tetragonal Ti₂Ni₃ [I4/mmm] by HSE06 -> energy of formation -0.40 eV/atom
monoclinic YGaGe [P2/m], SL with (m, n) = (1, 1) by PBEsol -> energy of formation -0.64 eV/atom
monoclinic TaMoV₂C₂ [Pm] by HSE06 -> energy of formation -0.54 eV/atom
orthorhombic Hf₄Co₂NiPd [Pmm2], SL with (m, n) = (1, 1) by PET-OMat-S (machine-learned potential) -> energy of formation -0.49 eV/atom
trigonal Mo₃MnInSnC₂ [P3m1], SL with (m, n) = (1, 1) by PBEsol -> energy of formation -0.07 eV/atom
orthorhombic TiRu₃Al₂ [Cmmm] by RPA@r²SCAN -> energy of formation -0.71 eV/atom
cubic LiTaFeSn [F4̄3m] by r2SCAN -> energy of formation -0.07 eV/atom
monoclinic BaSrAg₄Pd₂ [C2/m], SL with (m, n) = (2, 2) by r2SCAN -> energy of formation -0.32 eV/atom
monoclinic TiWCoCu [Pm] by SevenNet-0 (machine-learned potential) (remark: doubtful: it relaxed to a cell whose proportions differ from the given one's by over 8%) -> energy of formation -0.12 eV/atom
tetragonal CaGeN [P4/nmm] by r2SCAN -> energy of formation -0.78 eV/atom
CrFeIrPt [Pmm2], 2 + 2 superlattice by PBEsol (remark: not the ground state; doubtful) -> energy of formation -0.17 eV/atom
In4AlBP2Bi4 [C222], 1 + 1 superlattice by r²SCAN+D4 (remark: doubtful: it includes the strain energy of another functional's geometry) -> energy of formation 0.09 eV/atom